DFT results

Y3AgZn3Si2 (P-62m) | hybrid DFT (HSE06) (remark: doubtful: it includes the strain energy of another functional's geometry) | E_f -0.65 eV per atom
Cu3Si2 (R-3m) | hybrid DFT (HSE06) | E_f 0.11 eV per atom
W3Rh2Pt (P3m1) | DFT-PBEsol | E_f -0.01 eV per atom
In3GaN3Sb (Pm) | hybrid DFT (HSE06) | E_f 0.25 eV per atom
Sr2LaAl9 (R-3m) | hybrid DFT (HSE06) (remark: doubtful: it includes the strain energy of another functional's geometry) | E_f -0.30 eV per atom
Cu2As (P4/nmm) | r²SCAN+rVV10 | E_f 0.00 eV per atom
Nb2V3Ni (R-3m) | PET-OMat-S (machine-learned potential) | E_f -0.09 eV per atom
LaHf2Hg3In6 (C2/m) | r²SCAN+SOC | E_f -0.28 eV per atom
CaAu2Ag2 (I4/mmm) | MS2 (remark: doubtful: it includes the strain energy of another functional's geometry) | E_f -0.31 eV per atom
TiPt3 (I4/mmm) | r²SCAN+D3(BJ) | E_f -0.89 eV per atom
Ta2HfMoP4 (Pmm2) | DFT (r2SCAN) | E_f -0.99 eV per atom
ordered Sn0.4Ge0.2Si0.4 (R-3m) | PET-MAD-S 1.6 (machine-learned potential) | E_f 0.15 eV per atom